Q: What does PET-OMat-S (machine-learned potential) give for YAuSe2 (space group R-3m)?
A: The Voigt–Reuss–Hill shear modulus is 8.16 GPa, the VRH Young's modulus is 23.09 GPa, the elastic constant C11 is 50.96 GPa, the elastic constant C12 is 24.89 GPa, the elastic constant C13 is 44.37 GPa and the elastic constant C33 is 148.9 GPa.

Q: What does DFT-PBEsol give for CsLiSnBr4Cl2 (space group C2)?
A: The Voigt–Reuss–Hill shear modulus is 4.67 GPa, the VRH Young's modulus is 12.40 GPa, the Γ-point frequency of the computational cell's topmost phonon branch is 290.8 cm-1, the excess enthalpy over a mechanical mixture of P312 CsLiSnCl6 and P312 CsLiSnBr6 is -0.184 meV atom⁻¹, the polycrystalline Poisson's ratio ν (Hill average) is 0.328 and the longitudinal wave velocity of the polycrystalline aggregate is 2.303 km/s.